Compound; Space group; Theory; Result
PdCoNb; Cmcm, no. 63; r2SCAN; "imaginary part of the interband dielectric function at 3 eV 29; imaginary part of the interband dielectric function at 5 eV 10"
Pb3Mg5Cs2; I4/mmm, no. 139; HSE06; theoretical band gap E_g 0.0 eV
Co4CrHf; F-43m, no. 216; r2SCAN; calculated density 9.96 g/cm³
Sc4GaSiC2; P-6m2; r2SCAN; "shear elastic modulus 68.0 GPa; Young modulus 167 GPa; lateral contraction ratio ν 0.23; calculated density 3.72 g/cm³; bulk modulus 101 GPa; universal elastic anisotropy index 0.15"
Y5Te3; P63/mcm, no. 193; r²SCAN+rVV10; bulk modulus B_0 69 GPa
C12H14CuO7P2; C2/c, no. 15; r²SCAN+rVV10; "band gap pressure coefficient -32.6 meV/GPa; theoretical derivative of the band gap with respect to ln V 0.55 eV; theoretical logarithmic volume derivative of the minimum direct bandgap 0.45 eV; bulk modulus 17.0 GPa"
HgCdTe2; Pbcn; r²SCAN+rVV10; "elastic tensor component C11 29.1 GPa; elastic tensor component C12 15.4 GPa; elastic tensor component C13 18.7 GPa; elastic tensor component C22 28.6 GPa; elastic tensor component C23 16.1 GPa; elastic tensor component C33 32.0 GPa"
SnGaHf; Cmcm, no. 63; r2SCAN; Fermi-level density of states 0.44 per eV per atom
GaZn2Zr2; C2/m, no. 12; r2SCAN; "partial DOS of Zr 4d states at E_F per eV and Zr atom 0.83; partial DOS of Zn 3d states at E_F per eV and Zn atom 0.018; partial DOS of Ga 4s states at E_F per eV and Ga atom 0.009; partial DOS of Ga 4p states at E_F per eV and Ga atom 0.14"
RbAs4O6F; P6/mmm; r²SCAN+rVV10; "density of states effective mass for electrons 2.5 m_e; effective DOS N_c (T = 300 K) 1e+20 cm^-3; energy distance from the lowest conduction band to the next 0.90 eV; hole effective mass 3.6 m_e; hole density-of-states effective mass 10 m_e; 300 K effective density of valence-band states N_V 8.3e+20 cm^-3"
ZnRuZrSc; P4mm, no. 99; r2SCAN; "CIELAB lightness 78; redness (a*) -1; color parameter b* 6; CIE 1976 a,b chroma 6"
M′-type TaSmO4; -; r²SCAN shifted to the HSE06 gap; "RI (long-wavelength limit) 2.04; high-frequency dielectric constant 4.15; RI at 589 nm 2.07; long-wavelength refractive-index anisotropy 0.119; optical birefringence at 589 nm 0.129; V_d 43"